First-principles data

compound & space group & method & result \\
\hline
SrCu2O4 & I41/a & r²SCAN & G 47.5 GPa; modulus of elasticity in tension 126 GPa; Poisson ratio 0.33; density ρ 5.52 g/cm^3; bulk modulus 116 GPa; universal anisotropic index 1.6 \\
BaBi$_2$O$_4$ & C2/m & r²SCAN+rVV10 & n(Ba 5p) per atom summed over filled states 5.9; occupied Ba 5p band center relative to the valence band maximum -10.24 eV; n(Bi 6s) per atom summed over filled states 1.6; occupied Bi 6s band center relative to the valence band maximum -8.09 eV; n(Bi 6p) per atom summed over filled states 1.6; occupied Bi 6p band center relative to the valence band maximum -2.82 eV \\